DFT results

| formula | space group | theory | cell length a [Å] | lattice parameter c [Å] |
|---|---|---|---|---|
| Nb7Au | P4/mmm, no. 123 | r²SCAN | 6.521 | 3.369 |